ZrHf3N4 (space group C2/m) by DFT (PBEsol) -> formation energy -1.98 eV/atom